Computed values

r2SCAN+rVV10 gives a loss peak (mostly the Si-H stretch of SiH bonded to three Si; the higher in wavenumber of 2 such) in the infrared difference spectrum (after less before, reacting groups only, field normal to the surface, 20 cm-1 line width) of the step SiH2Cl* → SiH* + HCl(g) (at two bonded surface atoms (Si-SiH2Cl and Si-H)) on Si(110) with adsorbed H covering the rest of the surface (1.3 nm² cell) (remark: not checked against measurements; this method's intensities are noisy on Si and Ge, and weak ones by twofold or more; the product may have lower forms) an I<sub>IR</sub> lost per cell (one line of equal height) of 9.7 km/mol.

r2SCAN+rVV10 gives a loss peak (mostly the O-H stretch of hydrogen-bonded OH bonded to Si; the higher in wavenumber of 2 such) in the infrared difference spectrum (after less before, reacting groups only, field normal to the surface, 20 cm-1 line width) of the step O-H* + O-Hf(C5H5)(NMe2)2* → (O)2Hf(C5H5)(NMe2)* + HNMe2 (earlier: HfCp(NMe2)3 binds at O-H and loses NMe2 as HNMe2) on amorphous SiO<sub>2</sub> slab bearing 4.1 OH per square nanometer of surface (1.5 nm² cell) (remark: not checked against measurements; one small patch, and a learned potential made the glass; the product may have lower forms) an I<sub>IR</sub> lost per cell (one line of equal height) of 37 km/mol.

r2SCAN+rVV10 predicts that a loss peak (mostly the scissor of NH2 bonded to Si) in the infrared difference spectrum (after less before, reacting groups only, field normal to the surface, 20 cm-1 line width) of the step N-H* + SiMe3Cl → N-SiMe2Cl* + CH4 on β-Si<sub>3</sub>N<sub>4</sub>(0001) with 6.0 NH<sub>2</sub>/nm² and 6.0 NH/nm² (1.5 nm² cell) (remark: not checked against measurements; the product may have lower forms) has an I<sub>IR</sub> lost per cell (one line of equal height) of 51 km/mol.